Simulation summary

Mg₂ScNbO₆ [#225] was studied in DFT-PBEsol (remark: doubtful), where its directional harmonic mean hole mass ⟨1/m_h*⟩⁻¹ equals 1.552 m_0.
ZrMo₂O₈ [#164] (+1% uniaxial strain parallel to [1-100]) was studied in r²SCAN+D3(BJ) (remark: doubtful: it relaxed to a cell whose proportions differ from the given one's by over 8%), where its directional harmonic mean hole mass ⟨1/m_h*⟩⁻¹ equals 2.573 m_0, its elastic strain energy equals 0.292 meV per atom and its σ_uniaxial (tensile > 0) equals 0.599 GPa.
Ir₂Sn₂SeS [#7] ((010) plane strained biaxially by +2.4%, remaining dimensions unchanged) was studied in DFT-r2SCAN (remark: doubtful), where its directional harmonic mean hole mass ⟨1/m_h*⟩⁻¹ equals 0.299 m_0.
Within DFT-PBEsol, K₂PdH₆ [#225] (remark: doubtful) is found to have a directional harmonic mean hole mass ⟨1/m_h*⟩⁻¹ of 2.558 m_0.
Within r²SCAN+D3(BJ), C₂H₄N₂S₂ [#14] (pressure: 4 GPa) is found to have a directional harmonic mean hole mass ⟨1/m_h*⟩⁻¹ of 2.372 m_0.
BaSr3SeTe3 [Amm2] was studied in DFT-r2SCAN, where its directional harmonic mean hole mass ⟨1/m_h*⟩⁻¹ equals 0.424 m_0.
Within PBEsol+D3, AsOF [Cc] is found to have a directional harmonic mean hole mass ⟨1/m_h*⟩⁻¹ of 1.637 m_0.
Within PBEsol+D3(BJ), Si₂C₃ [#12] is found to have a directional harmonic mean hole mass ⟨1/m_h*⟩⁻¹ of 0.423 m_0.
Au₂ScAsSe₄ [#82] was studied in DFT-r2SCAN, where its directional harmonic mean hole mass ⟨1/m_h*⟩⁻¹ equals 0.652 m_0.
Within DFT-PBEsol, ZnIn₃AsTe₄ [#1] (P1 ordering, 44% unlike pairs) is found to have a directional harmonic mean hole mass ⟨1/m_h*⟩⁻¹ of 0.135 m_0 and a relative energy vs. the P1 ordering with 50% heteroatomic pairs of 4.146 meV per atom.
Mg₂TaN₃ [#15] (-1.5% uniaxial strain parallel to [010]) was studied in DFT-r2SCAN, where its directional harmonic mean hole mass ⟨1/m_h*⟩⁻¹ equals 0.607 m_0, its elastic strain energy equals 1.030 meV per atom and its σ_uniaxial (tensile > 0) equals -1.657 GPa.
Within DFT-r2SCAN, SnGeSi₄N₈ [#6] is found to have a directional harmonic mean hole mass ⟨1/m_h*⟩⁻¹ of 1.389 m_0.
InAlSe₂ [#15] was studied in DFT-r2SCAN, where its directional harmonic mean hole mass ⟨1/m_h*⟩⁻¹ equals 0.476 m_0.
Within DFT-r2SCAN, C₄H₅N₂O₃P [#14] (pressure: 2 GPa) (remark: doubtful) is found to have a directional harmonic mean hole mass ⟨1/m_h*⟩⁻¹ of 2.322 m_0.
Within DFT (LDA), MgMnSe₂ [#115] (under biaxial strain of +2% in the (001) plane) is found to have a directional harmonic mean hole mass ⟨1/m_h*⟩⁻¹ of 0.348 m_0, a largest local magnetic moment (spin contribution) of 4.144 Bohr magnetons, a magnetocrystalline anisotropy per atom (positive favours an easy axis over an easy plane) of 0.036 meV per atom, a MAE density (easy axis if positive) of 0.229 MJ/m³ and an orbital part of the moment on the most strongly magnetic element of 0.018 Bohr magnetons.
Ag₂MnSiSSe₃ [#8] was studied in DFT-HSE06 (remark: doubtful), where its directional harmonic mean hole mass ⟨1/m_h*⟩⁻¹ equals 0.395 m_0.
Na2Ta2Se3S [P3m1] (+2% biaxial strain in the (0001) plane, other dimensions held) was studied in DFT-PBEsol, where its directional harmonic mean hole mass ⟨1/m_h*⟩⁻¹ equals 0.697 m_0, its elastic strain energy equals 8.631 meV per atom and its direction-averaged in-plane stress σ_ip (positive for tension) equals 3.634 GPa.
Within DFT-r2SCAN, Mg4S2SeTe [P3m1] is found to have a directional harmonic mean hole mass ⟨1/m_h*⟩⁻¹ of 0.517 m_0.
HfZr₂S₃Se₃ [#146] (-0.5% uniaxial strain parallel to [11-20]) was studied in rev-vdW-DF2, where its directional harmonic mean hole mass ⟨1/m_h*⟩⁻¹ equals 0.289 m_0, its elastic strain energy equals 0.240 meV per atom and its σ_uniaxial (tensile > 0) equals -0.583 GPa.
Li3PSe4 [I-42m] was studied in DFT-r2SCAN, where its directional harmonic mean hole mass ⟨1/m_h*⟩⁻¹ equals 1.067 m_0.
Within DFT-PBEsol, NaBrF2 [R-3m] (at 15 GPa) (remark: doubtful) is found to have a directional harmonic mean hole mass ⟨1/m_h*⟩⁻¹ of 0.753 m_0.
HfZrSeS₅ [#6] was studied in DFT (LDA), where its directional harmonic mean hole mass ⟨1/m_h*⟩⁻¹ equals 0.613 m_0.
LaAuSe₂ [#7] was studied in optPBE-vdW, where its directional harmonic mean hole mass ⟨1/m_h*⟩⁻¹ equals 0.871 m_0.
AgAlGeS₄ [#82] was studied in DFT-r2SCAN, where its directional harmonic mean hole mass ⟨1/m_h*⟩⁻¹ equals 1.273 m_0, its VRH shear modulus G equals 18.74 GPa, its E_VRH equals 48.85 GPa, its elastic constant C11 equals 60.57 GPa and its elastic constant C12 equals 22.43 GPa.